DFT results

The recoil ejection of Br from the surface of hydroxylated monoclinic HfO2(001), with 7.6 bridging OH per nm², then modified (OH replaced by Br: 3.8 per nm²) (Br bonded to 2 Hf atoms of the slab and 0.87 Å lower than the highest atom, initial velocity along the outward normal, 1.06 nm² supercell, T = 0 K) was studied in RPBE on r2SCAN geometries (remark: not checked against measurements), where its vertical dissociation energy for removing a neutral bromine atom at fixed geometry equals 4.81 eV.
The recoil ejection of Cl from the surface of Mo(110), with half a layer of O in threefold hollows (2×1), then modified (added Cl: 7.2 per nm²) (PKA: outermost Cl with 3 Cl–Mo bonds to the surface, direction: outward normal, cell: 1.12 nm², temperature: 0 K) was studied in r2SCAN+rVV10 on r2SCAN geometries (remark: the same calculation in r2SCAN missed its lab check on differences between elements' cohesive energies), where its vertical dissociation energy for removing a neutral chlorine atom at fixed geometry equals 3.28 eV.
Within DFT (r2SCAN), the recoil ejection of F from the surface of initially bare Al(110), then modified (added F: 17.8 per nm²) (kick along the outward normal to the F atom, which has 2 F-Al bonds to the surface and is outermost, 0.90 nm² cell at 0 K) (remark: this method missed its lab check on differences between elements' cohesive energies) is found to have a vertical dissociation energy for removing a neutral fluorine atom at fixed geometry of 7.97 eV.
Within RPBE on r2SCAN geometries, the recoil ejection of H from the surface of Si(100)-(2×1), with one H on each dimer atom, then modified (added HF: 1.7 per nm²) (kick along the outward normal to the H atom, which has 1 H-Si bond to the surface and is outermost, 1.18 nm² cell at 0 K) (remark: the same calculation in r2SCAN missed its lab check on differences between elements' cohesive energies) is found to have a vertical dissociation energy for removing a neutral hydrogen atom at fixed geometry of 3.34 eV.
Within RPBE on r2SCAN geometries, the recoil ejection of GeBr2 from the surface of Br/Ge(100) at a coverage of 12.5 nm⁻² (substrate initially bare with p(2×2) buckled dimers) (whole GeBr<sub>2</sub> group kicked along the outward surface normal, 2 Ge–Ge bonds to the surface, group's Ge atom 1.57 Å below the topmost atom, 1.28 nm² cell, 0 K) (remark: the same calculation in r2SCAN missed its lab check on differences between elements' cohesive energies) is found to have an E<sub>removal</sub> (neutral GeBr<sub>2</sub> to infinite separation, unrelaxed) of 1.03 eV.
The recoil ejection of Ti from the surface of initially clean TiN(100) with 22.4 O atoms added per nm² (Ti bonded to 5 O atoms of the slab and 2.15 Å lower than the highest atom, initial velocity along the outward normal, 0.71 nm² supercell, T = 0 K) was studied in PBEsol on r2SCAN geometries (remark: not checked against measurements; the free atom's calculated spin isn't the real one's), where its vertical dissociation energy for removing a neutral titanium atom at fixed geometry equals 15.18 eV.